DFT results

Pt3S2Se4 (P3m1) was studied in PBEsol, where its density of states within about 0.4 eV of the Fermi level equals 0.208 states/eV per atom.

Within LDA, a 2D form of BiSbTe2Se (R3m) (3-layer stack) is found to have a cleavage energy of 0.38 J/m².

Within PBE, SnGeO4 (P21/c) is found to have a lattice constant a of 4.961 Å, a lattice constant b of 4.957 Å and a lattice constant c of 4.980 Å.

In4P3Sb (Amm2) was studied in PBEsol, where its lattice constant a equals 4.265 Å, its lattice constant b equals 8.556 Å and its lattice constant c equals 12.09 Å.

Within PBEsol, the W2Mo(0 0 1) surface (I4/mmm) (film 9.5 angstroms in thickness) is found to have a surface energy of 4.35 J/m².

HfTi3O8 (C222) was studied in PBEsol, where its highest zone-centre vibration of the computed cell equals 833.4 cm⁻¹ and its energy of mixing from TiO2 and HfO2 in the I41/amd structure equals 15.00 meV/atom.

zinc-blende SiGe was studied in GFN1-xTB (tight binding), where its theoretical band gap equals 0.34 eV. When Si0.5Ge0.5 (alloy, amorphous) is measured, the optical gap is 1.45 eV (film, hydrogenated a-Si,Ge:H, about 50 at.% Ge, glow discharge, Tauc plot).

BaSrTi2O6 (P4/mmm) was studied in MACE-MPA-0 (machine-learned potential), where its energy of formation equals -3.25 eV per atom.